Simulation summary

marcasite ferrous disulfide, +0.8% [001] uniaxial strain | PBE0 | calculated VBM–CBM gap 2.8 eV